{"formula": "a-InGaZnO₄ obtained at a quenching rate of 3 K ps⁻¹", "case": "Ga atom (bonded to 4 O; 3.63 Å from the defect) at interstitial H (charge +1; as a hydroxyl; nearest metals Ga at 2.5 Å, Ga at 2.5 Å, In at 2.7 Å, In at 2.7 Å and In at 3.0 Å)", "xc": "LAK on r²SCAN geometries", "remark": "such values missed their lab check; a learned potential made the glass", "C_Q (e²qQ/h) of ⁷¹Ga [MHz]": 15.3}